DFT results

Measurements on Fe (Im-3m) find a saturation moment per atom of 2.221 μB (extrapolated to 0 K). PBEsol gives Fe (elemental iron) (Fm3̄m) (remark: doubtful) a net magnetic moment μ of 0.42 μ_B/atom.